Relaxed structures from a DFT study of Mg on Al's site next to Ti on Al's site in AlN (P63mc)

They can include metastable forms and reference structures, such as a clean host or a free molecule. Learned potentials proposed many of the starting structures, and made any amorphous part.

A periodic cell (Al148MgN150Ti), relaxed in HSEsol:
300
Lattice="15.4668 0 0 -7.7334 13.3947 0 0 0 14.8366" pbc="T T T"
Al -0.001 1.786 -0.001
Al 3.091 1.786 -0.001
Al 6.185 1.783 0
Al 12.373 1.785 -0.001
Al 1.544 4.464 -0.001
Al 4.637 4.464 0
Al 7.73 4.462 0.012
Al 10.83 4.462 0.002
Al -3.089 7.144 0.001
Al 3.089 7.145 0
Al 6.181 7.144 0.012
Al -4.639 9.828 0.001
Al 1.544 9.824 0
Al 7.732 9.828 0.002
Al -0.001 12.501 0
Al 3.092 12.502 -0.001
Al 6.185 12.503 -0.001
N -0.001 1.786 1.89
N 3.092 1.786 1.89
N 6.185 1.784 1.891
N 9.279 1.783 1.889
N 12.373 1.784 1.889
N -1.546 4.464 1.888
N 1.545 4.465 1.89
N 4.636 4.464 1.891
N 7.731 4.462 1.908
N 10.827 4.46 1.894
N -3.089 7.146 1.892
N 0 7.145 1.889
N 3.09 7.145 1.891
N 6.182 7.145 1.908
N 9.278 7.144 1.888
N -4.637 9.827 1.892
N -1.545 9.825 1.887
N 1.545 9.824 1.89
N 4.636 9.825 1.889
N 7.729 9.827 1.894
N -6.188 12.504 1.888
N -3.093 12.503 1.889
N -0.001 12.501 1.89
N 3.091 12.501 1.89
N 6.184 12.503 1.889
Al 1.545 0.893 2.472
Al 4.637 0.891 2.47
Al 7.732 0.891 2.47
Al 10.827 0.892 2.47
Al 13.919 0.894 2.471
Al -0.002 3.572 2.472
Al 3.089 3.57 2.472
Al 6.179 3.567 2.469
Al 9.284 3.565 2.467
Al 12.376 3.57 2.469
Al 4.631 6.248 2.469
Al -1.545 6.25 2.468
Al 1.543 6.251 2.47
Al 7.737 6.254 2.468
Al 10.829 6.251 2.459
Al -3.091 8.932 2.467
Al -0.002 8.93 2.47
Al 3.09 8.931 2.47
Al 6.182 8.938 2.467
Al 9.281 8.933 2.459
Al -4.641 11.612 2.469
Al -1.548 11.608 2.47
Al 1.545 11.609 2.471
Al 4.638 11.611 2.47
Al 7.732 11.614 2.47
N 1.545 0.894 4.362
N 4.637 0.893 4.36
N 7.732 0.892 4.362
N 10.827 0.892 4.36
N 13.92 0.894 4.361
N -0.001 3.571 4.362
N 3.09 3.571 4.364
N 6.178 3.567 4.362
N 9.283 3.565 4.358
N 12.377 3.57 4.359
N -1.543 6.248 4.357
N 1.544 6.25 4.36
N 4.631 6.248 4.361
N 10.83 6.25 4.356
N 7.734 6.252 4.388
N -3.091 8.932 4.355
N -0.001 8.93 4.361
N 3.091 8.931 4.362
N 6.181 8.937 4.358
N 9.28 8.935 4.356
N -4.641 11.614 4.357
N -1.547 11.609 4.361
N 1.546 11.609 4.362
N 4.638 11.611 4.36
N 7.732 11.614 4.359
Al -0.002 1.786 4.945
Al 3.091 1.784 4.944
Al 6.183 1.778 4.942
Al 9.281 1.779 4.942
Al 12.374 1.785 4.943
Al 7.733 4.444 4.903
Al -1.547 4.465 4.944
Al 1.543 4.465 4.944
Al 4.633 4.462 4.943
Al 10.832 4.462 4.934
Al -3.086 7.147 4.935
Al -0.002 7.145 4.943
Al 3.084 7.146 4.942
Al 6.168 7.155 4.903
Al 9.299 7.156 4.921
Al -4.634 9.829 4.935
Al -1.547 9.823 4.944
Al 1.543 9.824 4.944
Al 4.633 9.829 4.942
Al 7.732 9.83 4.934
Al -6.187 12.503 4.944
Al -3.094 12.501 4.943
Al -0.002 12.5 4.944
Al 3.092 12.502 4.943
Al 6.185 12.504 4.943
N -0.001 1.786 6.835
N 3.093 1.785 6.835
N 6.183 1.775 6.832
N 9.281 1.775 6.833
N 12.372 1.783 6.832
N 7.73 4.418 6.814
N -1.548 4.466 6.835
N 1.545 4.466 6.835
N 4.638 4.465 6.837
N 10.827 4.455 6.818
N 0.001 7.147 6.831
N 3.081 7.148 6.832
N -3.076 7.151 6.817
N 6.143 7.166 6.814
N 9.314 7.164 6.839
N -4.626 9.835 6.817
N -1.545 9.825 6.834
N 1.544 9.824 6.834
N 4.63 9.83 6.833
N 7.724 9.829 6.818
N -6.187 12.502 6.835
N -3.091 12.503 6.831
N -0.001 12.5 6.834
N 3.09 12.501 6.834
N 6.183 12.503 6.832
Al 1.544 0.892 7.42
Al 4.635 0.886 7.42
Al 7.732 0.886 7.42
Al 10.83 0.887 7.419
Al 13.919 0.893 7.419
Al 6.16 3.542 7.428
Al 9.308 3.546 7.423
Al -0.003 3.571 7.42
Al 3.084 3.568 7.42
Al 12.377 3.567 7.421
Al 4.6 6.244 7.428
Ti 7.719 6.244 7.375
Al 10.88 6.234 7.434
Al -1.541 6.253 7.422
Al 1.537 6.251 7.42
Al -3.092 8.931 7.418
Al -0.002 8.931 7.419
Al 3.086 8.934 7.42
Al 6.178 8.968 7.423
Al 9.291 8.985 7.434
Al -4.636 11.613 7.422
Al -1.548 11.608 7.419
Al 1.544 11.608 7.418
Al 4.636 11.616 7.419
Al 7.73 11.616 7.421
N 7.613 6.182 9.222
N 1.545 0.896 9.308
N 4.639 0.894 9.309
N 7.733 0.891 9.31
N 10.825 0.89 9.309
N 13.919 0.893 9.308
N 12.385 3.548 9.308
N 0.001 3.57 9.308
N 3.09 3.571 9.309
N 6.172 3.551 9.309
N 9.28 3.569 9.306
N 4.613 6.25 9.309
N 10.939 6.184 9.27
N -1.521 6.251 9.309
N 1.546 6.251 9.309
N -3.093 8.931 9.308
N 0.001 8.932 9.309
N 3.091 8.932 9.31
N 6.183 8.933 9.306
N 9.277 9.062 9.27
N -4.628 11.632 9.309
N -1.545 11.61 9.309
N 1.546 11.609 9.308
N 4.636 11.61 9.309
N 7.718 11.632 9.308
Al -0.002 1.786 9.891
Al 3.091 1.784 9.892
Al 6.182 1.773 9.899
Al 9.281 1.782 9.896
Al 12.376 1.779 9.895
Al 7.72 4.431 9.894
Al -1.547 4.465 9.889
Al 1.543 4.465 9.892
Al 4.632 4.461 9.896
Al 10.848 4.462 9.892
Al -3.082 7.133 9.89
Al 0.004 7.146 9.895
Al 3.079 7.148 9.898
Al 6.15 7.15 9.894
Mg 9.304 7.158 9.889
Al -4.645 9.84 9.889
Al -1.55 9.822 9.891
Al 1.544 9.825 9.893
Al 4.636 9.827 9.896
Al 7.741 9.844 9.892
Al -6.188 12.502 9.889
Al -3.09 12.506 9.895
Al 0 12.499 9.893
Al 3.09 12.501 9.894
Al 6.181 12.509 9.895
N -0.002 1.786 11.782
N 3.093 1.787 11.782
N 6.186 1.785 11.787
N 9.278 1.787 11.785
N 12.372 1.783 11.785
N -1.547 4.464 11.781
N 1.546 4.465 11.782
N 4.638 4.465 11.785
N 7.728 4.466 11.778
N 10.828 4.46 11.787
N -3.091 7.143 11.786
N 0.002 7.145 11.785
N 3.091 7.145 11.787
N 6.184 7.14 11.778
N -4.64 9.827 11.786
N -1.547 9.824 11.782
N 1.546 9.824 11.783
N 4.639 9.822 11.785
N 7.729 9.827 11.787
N -6.188 12.503 11.781
N -3.092 12.505 11.785
N 0 12.502 11.783
N 3.091 12.501 11.783
N 6.183 12.504 11.785
N 9.273 7.141 11.913
Al 1.545 0.892 12.362
Al 4.638 0.893 12.367
Al 7.733 0.892 12.366
Al 10.826 0.893 12.365
Al 13.919 0.893 12.366
Al -0.002 3.572 12.362
Al 3.09 3.571 12.365
Al 6.185 3.572 12.369
Al 9.281 3.577 12.366
Al 12.373 3.571 12.364
Al -1.548 6.252 12.363
Al 1.544 6.25 12.367
Al 4.638 6.251 12.369
Al 7.737 6.254 12.388
Al 10.821 6.253 12.377
Al -3.098 8.928 12.361
Al -0.002 8.931 12.364
Al 3.091 8.931 12.366
Al 6.191 8.93 12.366
Al 9.279 8.925 12.377
Al -4.641 11.608 12.363
Al -1.548 11.608 12.364
Al 1.545 11.609 12.365
Al 4.639 11.609 12.365
Al 7.732 11.61 12.364
N 1.545 0.895 14.254
N 4.638 0.894 14.256
N 7.732 0.892 14.256
N 10.825 0.893 14.255
N 13.92 0.894 14.256
N 0 3.572 14.253
N 3.092 3.572 14.255
N 6.185 3.57 14.26
N 9.276 3.573 14.26
N 12.375 3.568 14.256
N -1.543 6.25 14.255
N 7.715 6.241 14.283
N 10.84 6.243 14.277
N 1.546 6.25 14.256
N 4.637 6.251 14.26
N -3.093 8.931 14.256
N 0 8.931 14.254
N 3.091 8.93 14.256
N 6.185 8.927 14.26
N 9.278 8.946 14.277
N -4.64 11.614 14.255
N -1.547 11.61 14.254
N 1.545 11.609 14.255
N 4.638 11.609 14.255
N 7.73 11.613 14.256
Al 9.279 1.785 14.835
Al -1.547 4.465 14.834
Al -0.001 7.145 14.835
Al 9.28 7.145 14.812
Al -1.548 9.823 14.833
Al 4.638 9.824 14.835
Al -6.188 12.503 14.834
Al -3.094 12.502 14.835

A periodic cell (Al148MgN150Ti, charge -1, net moment 1 μB), relaxed in HSEsol:
300
Lattice="15.4668 0 0 -7.7334 13.3947 0 0 0 14.8366" pbc="T T T"
Al -0.003 1.785 0
Al 3.091 1.788 0.001
Al -1.544 4.47 0.002
Al 1.546 4.464 0.001
Al 4.637 4.464 0
Al 7.726 4.47 0.001
Al -0.009 7.131 0.001
Al 6.187 7.136 0.001
Al 9.277 7.143 -0.001
Al -6.182 12.503 0.002
Al -3.109 12.502 0.001
N 0.003 1.789 1.892
N 3.089 1.789 1.892
N 6.169 1.807 1.889
N 9.273 1.791 1.895
N 12.39 1.813 1.893
N -1.545 4.466 1.893
N 1.546 4.461 1.892
N 4.637 4.464 1.891
N 7.728 4.469 1.894
N 10.824 4.467 1.892
N -3.098 7.142 1.892
N -0.016 7.115 1.891
N 3.102 7.119 1.889
N 6.187 7.138 1.894
N 9.277 7.143 1.891
N 1.532 9.685 1.853
N -4.645 9.822 1.892
N -1.553 9.82 1.89
N 4.64 9.815 1.895
N 7.733 9.821 1.892
N -6.185 12.504 1.893
N -3.127 12.504 1.891
N 6.217 12.504 1.893
N -0.127 12.559 1.854
N 3.194 12.561 2.008
Ti 1.58 11.629 2.333
Al 1.545 0.894 2.472
Al 4.635 0.894 2.47
Al 7.712 0.911 2.47
Al 10.845 0.933 2.49
Al 13.92 0.894 2.469
Al -0.001 3.572 2.472
Al 3.092 3.572 2.473
Al 6.181 3.579 2.475
Al 9.276 3.574 2.472
Al 12.377 3.582 2.474
Al -1.555 6.243 2.477
Al 1.545 6.248 2.47
Al 4.643 6.244 2.475
Al 7.732 6.251 2.475
Al 10.823 6.251 2.471
Al -3.098 8.928 2.471
Al -0.016 8.897 2.476
Al 3.097 8.904 2.47
Al 6.186 8.926 2.472
Al 9.277 8.928 2.471
Al -4.652 11.607 2.477
Al -1.584 11.613 2.476
Al 4.683 11.605 2.49
Al 7.743 11.608 2.474
N 1.547 0.893 4.364
N 4.638 0.894 4.363
N 7.729 0.901 4.364
N 10.832 0.921 4.385
N 13.922 0.895 4.366
N 0 3.574 4.364
N 3.093 3.572 4.364
N 6.184 3.575 4.366
N 9.277 3.578 4.365
N 12.376 3.581 4.367
N 1.545 6.25 4.363
N 4.641 6.248 4.366
N -1.55 6.252 4.368
N 7.733 6.252 4.366
N 10.825 6.253 4.363
N -3.096 8.929 4.363
N -0.005 8.925 4.367
N 3.097 8.923 4.364
N 6.19 8.926 4.365
N 9.28 8.929 4.363
N -4.642 11.607 4.368
N -1.554 11.608 4.367
N 1.547 11.61 4.411
N 4.666 11.601 4.385
N 7.741 11.607 4.367
Al 0 1.787 4.944
Al 3.093 1.787 4.945
Al 6.185 1.787 4.945
Al 9.278 1.79 4.949
Al -1.546 4.467 4.948
Al 1.546 4.466 4.945
Al 4.638 4.465 4.948
Al 7.732 4.466 4.946
Al 10.825 4.467 4.945
Al -3.096 7.145 4.946
Al -0.001 7.144 4.947
Al 3.093 7.143 4.945
Al 6.186 7.143 4.946
Al 9.279 7.144 4.946
Al -4.641 9.822 4.946
Al -1.547 9.824 4.945
Al 1.55 9.829 4.937
Al 4.641 9.821 4.949
Al 7.733 9.822 4.945
Al -6.185 12.503 4.948
Al -3.095 12.503 4.947
Al 0.006 12.503 4.937
Al 3.099 12.506 4.92
Al 12.378 1.794 4.953
Al 6.196 12.503 4.953
N 0.003 1.788 6.834
N 3.092 1.787 6.835
N 6.183 1.788 6.836
N 9.277 1.789 6.841
N 12.378 1.791 6.842
N -1.546 4.467 6.837
N 1.546 4.465 6.835
N 4.638 4.465 6.838
N 7.731 4.467 6.836
N 10.826 4.467 6.835
N -3.096 7.144 6.836
N -0.001 7.142 6.837
N 3.093 7.141 6.836
N 6.186 7.143 6.836
N 9.279 7.144 6.836
N -4.642 9.822 6.836
N -1.549 9.822 6.837
N 1.545 9.816 6.836
N 4.64 9.82 6.841
N 7.734 9.822 6.835
N -6.186 12.503 6.837
N -3.096 12.503 6.837
N -0.007 12.505 6.836
N 3.101 12.507 6.827
N 6.193 12.504 6.842
Al 1.546 0.894 7.418
Al 4.639 0.894 7.417
Al 7.731 0.892 7.417
Al 10.828 0.89 7.414
Al 13.923 0.895 7.418
Al 0 3.572 7.418
Al 3.092 3.572 7.418
Al 6.186 3.572 7.418
Al 9.279 3.573 7.417
Al 12.373 3.575 7.419
Al -1.548 6.252 7.418
Al 1.546 6.251 7.417
Al 4.639 6.251 7.418
Al 7.732 6.251 7.418
Al 10.825 6.251 7.419
Al -3.094 8.93 7.418
Al 0.001 8.931 7.417
Al 3.09 8.929 7.417
Al 6.186 8.93 7.417
Al 9.279 8.93 7.419
Al -4.641 11.609 7.418
Al -1.546 11.611 7.417
Al 1.551 11.612 7.399
Al 4.637 11.613 7.414
Al 7.735 11.608 7.419
N 1.546 0.894 9.308
N 4.637 0.894 9.306
N 7.729 0.893 9.305
N 10.826 0.891 9.307
N 13.923 0.896 9.302
N 0 3.572 9.308
N 3.092 3.572 9.308
N 6.185 3.573 9.307
N 9.279 3.576 9.304
N 12.372 3.576 9.306
N 1.546 6.249 9.306
N -1.549 6.251 9.307
N 4.639 6.251 9.307
N 7.733 6.251 9.307
N 10.825 6.251 9.309
N -3.096 8.929 9.307
N -0.002 8.929 9.307
N 3.091 8.927 9.305
N 6.189 8.928 9.304
N 9.279 8.929 9.309
N -4.642 11.608 9.307
N -1.549 11.609 9.307
N 1.548 11.61 9.299
N 4.637 11.611 9.307
N 7.735 11.607 9.306
Al -0.002 1.786 9.893
Al 3.092 1.786 9.892
Al 6.186 1.786 9.889
Al 9.278 1.787 9.883
Al 12.374 1.786 9.885
Al -1.548 4.465 9.89
Al 1.545 4.465 9.892
Al 4.639 4.465 9.89
Al 7.733 4.465 9.891
Al 10.825 4.464 9.893
Al -3.095 7.144 9.891
Al -0.001 7.144 9.888
Al 3.092 7.144 9.889
Al 6.186 7.145 9.891
Al 9.278 7.144 9.892
Al -4.642 9.823 9.891
Al -1.548 9.823 9.887
Al 1.546 9.828 9.89
Al 4.639 9.822 9.883
Al 7.731 9.823 9.893
Al -6.188 12.502 9.89
Al -3.095 12.502 9.888
Al 0.003 12.5 9.89
Al 3.089 12.5 9.91
Al 6.187 12.504 9.885
N 0.001 1.788 11.781
N 3.091 1.787 11.781
N 6.181 1.788 11.777
N 9.271 1.795 11.762
N 12.383 1.793 11.764
N -1.546 4.466 11.777
N 1.546 4.464 11.781
N 4.637 4.464 11.779
N 7.73 4.467 11.778
N 10.825 4.465 11.782
N -3.096 7.143 11.78
N -0.002 7.138 11.774
N 3.091 7.139 11.777
N 6.186 7.141 11.778
N 9.278 7.144 11.782
N -4.643 9.822 11.78
N -1.552 9.82 11.774
N 1.544 9.819 11.779
N 4.642 9.812 11.762
N 7.732 9.822 11.782
N -6.186 12.503 11.777
N -3.1 12.504 11.774
N -0.006 12.502 11.779
N 3.088 12.5 11.809
N 6.196 12.508 11.764
Al 1.545 0.893 12.365
Al 4.639 0.893 12.363
Al 7.735 0.897 12.356
Al 10.826 0.916 12.371
Al 13.916 0.892 12.364
Al -0.002 3.572 12.365
Al 3.092 3.572 12.363
Al 6.185 3.572 12.362
Al 9.276 3.571 12.367
Al 12.374 3.571 12.366
Al -1.548 6.249 12.363
Al 10.825 6.249 12.366
Al 1.545 6.251 12.363
Al 4.639 6.251 12.362
Al 7.731 6.25 12.365
Al -3.096 8.929 12.365
Al -0.006 8.925 12.357
Al 3.097 8.93 12.356
Al 6.183 8.929 12.367
Al 9.277 8.93 12.366
Al -4.643 11.609 12.363
Al -1.555 11.608 12.357
Al 1.531 11.601 12.407
Al 4.658 11.598 12.371
Al 7.732 11.611 12.366
N 7.726 0.909 14.241
N 10.827 1.038 14.211
N -0.028 8.896 14.238
N 3.102 8.917 14.241
N 4.765 11.538 14.211
N -1.591 11.602 14.239
N 1.548 0.895 14.255
N 4.635 0.895 14.254
N 13.922 0.895 14.255
N 0.002 3.573 14.255
N 3.092 3.572 14.254
N 6.181 3.576 14.252
N 9.264 3.598 14.255
N 12.386 3.599 14.252
N -1.552 6.248 14.251
N 1.545 6.247 14.254
N 4.64 6.245 14.252
N 7.731 6.251 14.254
N 10.824 6.254 14.255
N -3.101 8.926 14.254
N 6.2 8.904 14.255
N 9.28 8.927 14.255
N 1.43 11.542 14.282
N -4.646 11.607 14.251
N 7.762 11.608 14.252
Al 6.184 1.79 14.835
Al 9.283 1.802 14.829
Al 12.369 1.807 14.831
Al 10.825 4.464 14.833
Al -3.096 7.142 14.835
Al 3.095 7.141 14.835
Al -4.644 9.823 14.835
Al -1.55 9.822 14.83
Al 1.528 9.778 14.813
Al 4.654 9.819 14.829
Al 7.731 9.823 14.833
Al -0.049 12.509 14.813
Mg 3.124 12.521 14.791
Al 6.202 12.489 14.831
